DFT results

An O atom (bonded to 2 In and 2 Zn; 2.10 Å from the defect) at interstitial H (charge -1; as a hydroxyl; nearest metals Zn at 2.3 Å, In at 2.4 Å, Zn at 2.4 Å, Zn at 2.5 Å and Zn at 2.8 Å) in amorphous InGaZnO4 was studied in DFT (r2SCAN) (remark: such values missed their lab check; a learned potential made the glass; it may ionize in a larger cell; metals trap two of the electrons, and in HSE06 such forms are almost never as stable as charge +1; includes a lasting rearrangement of the glass), where its quadrupole coupling C_Q of ¹⁷O equals 1.20 MHz and its field-gradient asymmetry η equals 0.33.